Task: estimate the r2SCAN with HSE06 band edges result for Se on O's site in α-quartz GeO2 (P3121) (with the pure elements as reservoirs) (remark: not checked against measurements).
Answer: midgap formation energy 3.34 eV and energetically most favorable charge state, Fermi level halfway between VBM and CBM 0.00 e

Q: What does r2SCAN+rVV10 with HSE06 band edges give for Sc_{Mg} in cubic CdMg3Te4 (P-43m, cubic) (an ordered alloy, with the pure elements as reservoirs) (remark: not checked against measurements)?
A: The midgap formation energy is -0.32 eV and the energetically most favorable charge state, Fermi level halfway between VBM and CBM is 1 e.

Q: What does r2SCAN+rVV10 with HSE06 band edges give for Te on Se's site in Ge4SeS3 (P-1) (an ordered alloy, with the pure elements as reservoirs) (remark: not checked against measurements)?
A: The midgap formation energy is 0.66 eV and the energetically most favorable charge state, Fermi level halfway between VBM and CBM is 0.00 e.

Task: estimate the rev-vdW-DF2 with HSE06 band edges result for Bi_{As} in monoclinic As2Se3 (diarsenic triselenide) (C2/m, monoclinic) (on the 4i site with 3 Se neighbours at a mean 2.47 Å, with the pure elements as reservoirs) (remark: not checked against measurements).
Answer: midgap formation energy -0.45 eV and energetically most favorable charge state, Fermi level halfway between VBM and CBM 0.00 e

Q: What does hybrid DFT (HSE06) give for Pt on Sc's site in cubic Sc2O3 (Ia-3) (on the 24d site with 6 O neighbours at a mean 2.12 Å, with the pure elements as reservoirs) (remark: a hybrid suits this metal reservoir poorly; not checked against measurements)?
A: The midgap formation energy is 9.48 eV, the energetically most favorable charge state, Fermi level halfway between VBM and CBM is 0.00 e, the formation energy (charge +3, Fermi level at VBM) is 5.95 eV, the formation energy (charge +2, Fermi level at VBM) is 5.95 eV, the formation energy (charge +1, Fermi level at VBM) is 6.76 eV and the formation energy (charge 0, Fermi level at VBM) is 9.48 eV.

Task: estimate the rev-vdW-DF2 with HSE06 band edges result for Er_{Ga} in cubic AlGa3P4 (P-43m, cubic) (an ordered alloy, with the pure elements as reservoirs) (remark: the guest's 4f shell is frozen; not checked against measurements).
Answer: midgap formation energy 0.01 eV and energetically most favorable charge state, Fermi level halfway between VBM and CBM 0.00 e

Q: What does rev-vdW-DF2 with HSE06 band edges give for Ta_{i} in cubic Al8As7Sb (F-43m, cubic) (an ordered alloy, with the pure elements as reservoirs) (remark: a lower state may be missing; not checked against measurements)?
A: The midgap formation energy is 3.48 eV and the energetically most favorable charge state, Fermi level halfway between VBM and CBM is 1 e.

Q: What does rev-vdW-DF2 with HSE06 band edges give for Nb_{Al} in zinc-blende aluminum monophosphide (F-43m, cubic) (with the pure elements as reservoirs) (remark: not checked against measurements)?
A: The midgap formation energy is 2.39 eV and the energetically most favorable charge state, Fermi level halfway between VBM and CBM is 1 e.

Q: What does rev-vdW-DF2 with HSE06 band edges give for interstitial N in rhombohedral Bi2Te3 (R-3m) (with the pure elements as reservoirs) (remark: a lower state may be missing; not checked against measurements)?
A: The midgap formation energy is 2.46 eV and the energetically most favorable charge state, Fermi level halfway between VBM and CBM is -1 e.

Task: estimate the r2SCAN with HSE06 band edges result for Pt_{Zr} in HfZrO4 (hafnium zirconate) (P21, monoclinic) (an ordered alloy, with the pure elements as reservoirs) (remark: not checked against measurements).
Answer: midgap formation energy 10.56 eV and energetically most favorable charge state, Fermi level halfway between VBM and CBM -1 e

Task: estimate the r2SCAN with HSE06 band edges result for Mn_{Al} in magnesium aluminium oxide spinel (Fd-3m, cubic) (with the pure elements as reservoirs) (remark: not checked against measurements).
Answer: midgap formation energy 3.33 eV and energetically most favorable charge state, Fermi level halfway between VBM and CBM 0.00 e

Task: estimate the hybrid DFT (HSE06) result for Ti on As's site in alpha-As2Te3 (C2/m) (on the 4i site with 6 Te neighbours at a mean 2.87 Å, with the pure elements as reservoirs) (remark: a hybrid suits this metal reservoir poorly; not checked against measurements).
Answer: midgap formation energy -2.33 eV, energetically most favorable charge state, Fermi level halfway between VBM and CBM 0.00 e, formation energy (charge +1, Fermi level at VBM) -2.65 eV and formation energy (charge 0, Fermi level at VBM) -2.33 eV

Task: estimate the hybrid DFT (HSE06) result for Ru_{Bi} in Aurivillius-phase strontium bismuth tantalum oxide (Cmc21, orthorhombic) (with the pure elements as reservoirs) (remark: a hybrid suits this metal reservoir poorly; not checked against measurements).
Answer: midgap formation energy 1.86 eV, energetically most favorable charge state, Fermi level halfway between VBM and CBM 1 e, formation energy (charge +4, Fermi level at VBM) -3.92 eV, formation energy (charge +3, Fermi level at VBM) -3.13 eV, formation energy (charge +2, Fermi level at VBM) -1.74 eV and formation energy (charge +1, Fermi level at VBM) -0.02 eV

Task: estimate the r2SCAN with HSE06 band edges result for Br_{N} in monoclinic Al7N8Sc (Cm, monoclinic) (an ordered alloy, on the 2a site with 4 Al neighbours at a mean 1.94 Å, with the pure elements as reservoirs) (remark: not converged with the cell's size; not checked against measurements).
Answer: midgap formation energy 3.48 eV and energetically most favorable charge state, Fermi level halfway between VBM and CBM 2 e

Task: estimate the r2SCAN with HSE06 band edges result for Pd_{i} in cubic cadmium monosulfide (F-43m, cubic) (with the pure elements as reservoirs) (remark: a lower state may be missing; not checked against measurements).
Answer: midgap formation energy 1.33 eV and energetically most favorable charge state, Fermi level halfway between VBM and CBM 0.00 e

Q: What does r2SCAN with HSE06 band edges give for Cr on Al's site in Al7BN8 (Cm) (an ordered alloy, on the 4b site with 4 N neighbours at a mean 1.90 Å, with the pure elements as reservoirs) (remark: not checked against measurements)?
A: The midgap formation energy is 2.66 eV and the energetically most favorable charge state, Fermi level halfway between VBM and CBM is 1 e.